{"formula": "Ti3Fe3CN5", "sg": "P3m1", "case": "on the lattice of Ti3Al3CN5", "xc": "r2SCAN meta-GGA", "net magnetization [Bohr magnetons per atom]": 0.6}
{"formula": "MnNi5Cu2", "sg": "I4/mmm", "xc": "BEEF-vdW", "net magnetization [Bohr magnetons per atom]": 0.7}
{"formula": "Ni₃Co₃Ga₂", "sg": "Pmmm", "case": "biaxial ε_∥ = +2.4%, (001) plane", "xc": "DFT (PBEsol)", "net magnetization [Bohr magnetons per atom]": 0.6}
{"formula": "CoAg", "sg": "R3̄m", "xc": "r2SCAN meta-GGA", "net magnetization [Bohr magnetons per atom]": 0.9}
{"formula": "NpRh₂Ge₂", "sg": "I4/mmm", "xc": "r2SCAN+SOC", "net magnetization [Bohr magnetons per atom]": 0.8}
{"formula": "Ir₂Co₈NiPt", "sg": "C2", "xc": "r2SCAN meta-GGA", "net magnetization [Bohr magnetons per atom]": 1.4}
{"formula": "K2BaIrO4", "sg": "I-4m2", "case": "+1% biaxial strain in the (001) plane", "xc": "optB88-vdW", "net magnetization [Bohr magnetons per atom]": 0.0}
{"formula": "KMnAs", "sg": "P4/nmm", "xc": "LDA (VWN)", "remark": "not the ground state", "net magnetization [Bohr magnetons per atom]": 0.6}
{"formula": "CrPt₉Au₂", "sg": "P4/mmm", "xc": "HSE06 hybrid DFT", "net magnetization [Bohr magnetons per atom]": 0.5}
{"formula": "BaMoSe₃", "sg": "P6₃/mmc", "case": "under an applied pressure of 3 GPa", "xc": "DFT (PBEsol)", "net magnetization [Bohr magnetons per atom]": 0.2}
{"formula": "CuGeO₃", "sg": "R3c", "xc": "DFT-LDA", "remark": "doubtful: the run may have ended in a false, metastable or unconverged electronic or spin state", "net magnetization [Bohr magnetons per atom]": 0.0}
{"formula": "ErTiSi", "sg": "P4/nmm", "case": "under biaxial strain of +2.4% in the (110) plane, other dimensions fixed", "xc": "DFT (PBEsol)", "remark": "doubtful: the cells may be in different spin or electronic states, so their differences needn't come from the stated change", "net magnetization [Bohr magnetons per atom]": 0.9}
{"formula": "MnTiF6", "sg": "Fm-3m", "case": "-1.5% biaxial strain in the (111) plane", "xc": "HSE06 hybrid DFT", "net magnetization [Bohr magnetons per atom]": 0.6}
{"formula": "Cr₄Al₃", "sg": "I4/mmm", "case": "biaxial ε_∥ = -0.8%, (001) plane", "xc": "DFT (PBEsol)", "net magnetization [Bohr magnetons per atom]": 0.1}
{"formula": "BaCuMnS₃", "sg": "P2₁/m", "xc": "SOGGA", "net magnetization [Bohr magnetons per atom]": 0.7}
{"formula": "MnMoRh₂", "sg": "P4/mmm", "xc": "DFT (PBEsol)", "remark": "not the ground state", "net magnetization [Bohr magnetons per atom]": 0.8}